Simulation summary

Q: What does r2SCAN molecular dynamics give for a recoiling Ga atom in GaN [P6_3mc] (wurtzite (B4), 4-fold coordinated by N, 192-atom box at 0 K, initial momentum tilted about 3° from [0001] and 3° from the bond vector toward a neighbor, with the N atom 1.9 Å ahead lying 0.1 Å off the recoil axis)?
A: The farthest excursion of the struck atom (after a recoil of 35.7 eV) is 2.03 Å, the farthest excursion of the struck atom (after a recoil of 39.1 eV) is 2.10 Å and the farthest excursion of the struck atom (after a recoil of 42.8 eV) is 2.17 Å.